VCoGe (space group Pnma, #62), NM calculation / r2SCAN / density: 8.03 g/cm³ / cohesive energy: 4.66 eV/atom / states at Fermi level: 0.353 per eV per atom
thallium mononitrate (space group R3m, #160) / HSE06 / formation energy: -0.53 eV per atom; vs experiment: TlNO3 (Pnma): formation enthalpy = -243.93 kJ/mol (298 K)
RbBrCl4 (space group I4/mcm, #140) / r2SCAN+rVV10 / formation energy: -0.85 eV per atom
NbCoPd2 (space group I4/mmm), double counting: fixed, kelvin: 600 / PBEsol+DMFT at 600 K with a fixed double counting / magnetic ions' share of the states at the poorer edge of the gap by DMFT, taken as 0 if there is no gap or a wide band sets it: 0.0 %
SrHgCdF6 (space group P-6) / HSE06 / calculated least direct gap: 4.95 eV
HoNi2Ge2 (space group I4/mmm) / r2SCAN (remark: 4f levels left out) / calculated band gap: 0.00 eV
Fe2CrGe (space group I4/mmm) / PBE / magnetic moment: 0.00 μB per atom
Zr2Co17 (space group R-3m, #166) / PBE / formation energy: -0.10 eV per atom